First-principles data

formula; space group; method; volume [Å³ per atom]
AlAsSiS; P3m1; LDA; 21.7
Cd5HgS3Te3; Cm; r²SCAN; 30.2